Calculated properties

Within r²SCAN, Ga3AlB2N6 (Cm) (at 5 GPa) is found to have a d_max from Al to its first coordination shell of 1.876 Å and a volumetric change of -2.079 %.
SrYIr4C4 (F222) was studied in GGA-PBEsol, where its average volume per atom equals 14.0 Å³ per atom.
SrCaF4 (R-3m, No. 166) was studied in PET-MAD-S 1.6 (machine-learned potential), where its average volume per atom equals 14.9 Å³ per atom.
Within GGA-PBE, Dy2FeGa2 (C2/m) is found to have a heat of formation of -0.44 eV per atom.
Within r²SCAN, YSc2GaN4 (R3m, No. 160) is found to have a wavenumber of the lowest-lying optical phonon at the Brillouin zone centre (negative if imaginary) of 88.25 cm⁻¹, a mean clamped-ion dielectric constant of 8.838 and a directionally averaged long-wavelength refractive index of 2.973.
Within GGA-PBEsol, a sheet of CuBr is found to have a me* of 0.41 m0.
Within PBE+D3(BJ), Bi2Sb2S3Se3 (R3m, No. 160) (+1.5% uniaxial strain along [1-100], other dimensions held) is found to have a me* of 0.19 m0.
Within PET-OMAD-S (machine-learned potential), Te2Se7 (P1, No. 1) (at 0.5 GPa) is found to have an average volume per atom of 25.1 Å³ per atom.